First-principles data

With rev-vdW-DF2, we obtain for the reaction cyclo[CH(SiH)CHCHCHCH]* → (Cp)* + SiH* on Si/Ti-terminated C54-TiSi2(131) (axes a < b < c) a TS Si···C distance (bond cleavage) of 2.00 Å, a transition-state imaginary-mode wavenumber with immobile slab atoms, sign dropped of 9 cm^-1, a net charge on the adsorbate at the saddle point (Bader partitioning) of -0.62 e and a ZPE difference between transition state and initial state of -0.01 eV.
With rev-vdW-DF2, we obtain for the reaction vtms* → Si(CH3)2(CHCH2)* + CH3* on Al/Cu-terminated η2-CuAl(001) (axes b < c < a) (vtms: vinyltrimethylsilane, SiC5H12) a TS Si···C distance (bond cleavage) of 2.61 Å, a transition-state imaginary-mode wavenumber with immobile slab atoms, sign dropped of 270 cm^-1, a net charge on the adsorbate at the saddle point (Bader partitioning) of -1.47 e and a ZPE difference between transition state and initial state of -0.05 eV.
With rev-vdW-DF2, we obtain for the reaction [CH3][N]1[SiH2]2[N]([CH3])[C]12[CH3]* → cyclo[C(CH3)N(CH3)SiH2N(CH3)]* on Ni/Si-terminated NiSi(010) (axes b < a < c) (remark: further bonds break past the saddle) a TS Si···C distance (bond cleavage) of 2.51 Å, a transition-state imaginary-mode wavenumber with immobile slab atoms, sign dropped of 322 cm^-1, a net charge on the adsorbate at the saddle point (Bader partitioning) of -0.87 e and a ZPE difference between transition state and initial state of 0.00 eV.